At the HSE06 hybrid DFT level, Rb2TlInH4 (Amm2) shows a net magnetic moment μ of 0.0 Bohr magnetons per atom.
According to r2SCAN+U, CoPt₃O₆ (Cmmm) has a maximum on-site magnetic moment of 2.66 μB, a μ0M of 0.00 T and an energy of the lowest non-ferromagnetic order relative to the ferromagnetic state of -3.6 meV per magnetic atom.
At the DFT (PBEsol) level, Li3NdBi2 (P-3m1) shows a Hubbard-I f-to-conduction-band excitation energy of 5.8 eV.
At the HSE06 hybrid DFT level, CaHfF₆ (P3) shows a theoretical VBM–CBM gap of 8.9 eV.
According to r2SCAN meta-GGA, Ra2PbFeO6 (P4mm) has a net magnetic moment μ of 0.0 Bohr magnetons per atom.
At the DFT (PBE) level, KBa₂MnTe₄Br (I4/mcm) shows a maximum on-site magnetic moment of 3.06 μB, a μ0M of 0.00 T and an energy of the lowest non-ferromagnetic order relative to the ferromagnetic state of -26 meV per magnetic atom.
According to r2SCAN meta-GGA, the (0001) LiNdSeS surface (R3m) has a surface energy γ of 0.3 J/m2.
According to diffusion Monte Carlo on cohesion (with LDA's fixed nodes, against r2SCAN), NaMgI₃ (C2/c) has a diffusion Monte Carlo correction to the cohesive energy of 0.09 eV atom⁻¹.
According to r2SCAN+U, KCrN2F4 (I-4m2) has a maximum on-site magnetic moment of 2.25 μB, a μ0M of 0.00 T and an energy of the lowest non-ferromagnetic order relative to the ferromagnetic state of -3 meV per magnetic atom.
According to DD-r2SCANH with spin-orbit coupling, NaSrAs (P6̄2m) has a DD-r2SCANH minimum direct gap minus fundamental gap of 0.00 eV.
At the DFT (PBE) level, Zr3Si2B4 (Cmmm) shows a density of 5.65 g/cm³, a decomposition energy (negative if stable) of 267 meV per atom, an atomization energy per atom of 6.49 eV atom⁻¹ and a total density of states (TDOS) at EF of 0.37 per eV per atom.
At the r2SCAN+D4 level, (C₂H₂NCl₃)(Cl₂) (P1̄) shows a theoretical smallest direct band-gap energy Eg,dir of 3.45 eV.